DFT results

Within r2SCAN ΔSCF, an In atom (with a share of the trapped electrons; neighbours O at 2.16, 2.18, 2.18 and 2.25 Å; nearest metal In at 2.89 Å; 2.48 Å from the defect) at an O vacancy holding one H (charge -1; as H on metal; the missing O was bonded to 1 In and 2 Ga; nearest metals Ga at 1.7 Å, Ga at 1.8 Å, In at 2.5 Å, Ga at 3.4 Å and Zn at 3.4 Å) in a-InGaZnO4 model prepared by cooling at 270 K/ps (remark: not checked against measurements; a learned potential made the glass; metals trap two of the electrons, and in HSE06 such forms are almost never as stable as charge +1; includes a lasting rearrangement of the glass; without the cell's charged background, about 0.2 eV higher per unit of positive charge) is found to have a ΔE_B(In 3d) with respect to the pristine-film In average of 0.30 eV.
Within r2SCAN ΔSCF, an In atom (with a share of the trapped electrons; neighbours O at 2.08, 2.17, 2.22 and 2.25 Å; nearest metal In at 3.04 Å; 1.56 Å from the defect) at an O vacancy (charge 0; the missing O was bonded to 4 In; nearest metals In at 1.6 Å, In at 1.8 Å, In at 2.4 Å, In at 2.5 Å and In at 3.7 Å) in amorphous In2O3 (remark: not checked against measurements; a learned potential made the glass) is found to have a ΔE_B(In 3d) with respect to the pristine-film In average of -0.41 eV.
An In atom (with a share of the trapped electrons; neighbours O at 2.12, 2.13, 2.16 and 2.26 Å; nearest metal Zn at 3.07 Å; 1.88 Å from the defect) at an O vacancy (charge 0; the missing O was bonded to 3 In; nearest metals In at 1.8 Å, In at 1.9 Å, In at 2.5 Å, In at 3.2 Å and Zn at 3.5 Å) in a-InGaZnO (In:Ga:Zn = 2:1:2) was studied in r2SCAN ΔSCF (remark: not checked against measurements; a learned potential made the glass), where its ΔE_B(In 3d) with respect to the pristine-film In average equals -0.04 eV.